Calculated properties

r2SCAN+rVV10 gives a surface O atom (bonded to 3 Ru, and to Si of the adsorbate; 0.4 Å above the adsorbate-free surface's top heavy atom) beside reacted SiMe3Cl (split into C3H9Si (on O) and Cl (on Ru)) on Ru(0001)-p(2×2)-O (θ = 1/4, hcp sites) (coverage 0.99 per nm²) (remark: other products may be lower) a shortest bond length O-Ru of 2.17 Å, a longest bond length O-Ru of 2.18 Å and a bond length O-Si (to the adsorbate) of 1.69 Å.